First-principles data

PBEsol on HSE06 geometries run on wurtzite AlN, Na_Al center, charge -1, spin 1/2, about Cs symmetry, nucleus: Al with 4 N at 1.87 to 1.91 Å, 1.91 Å from the atom with the most spin (remark: the isotropic part lacks core polarization) finished: isotropic ²⁷Al HFCC = -16.7 MHz, ²⁷Al dipolar hyperfine coupling b (A∥ = a_iso + 2b) = 0.72 MHz
r2SCAN on HSE06 geometries run on alpha-Al2O3 in No. 167, C_O–C_O pair, charge 0, spin 1, about C1 symmetry, nucleus: Al with 5 O at 1.87 to 2.02 Å and 1 C at 1.97 Å, 2.78 Å from the atom with the most spin (remark: the isotropic part lacks core polarization) finished: isotropic ²⁷Al HFCC = 90.6 MHz, ²⁷Al dipolar hyperfine coupling b (A∥ = a_iso + 2b) = 5.61 MHz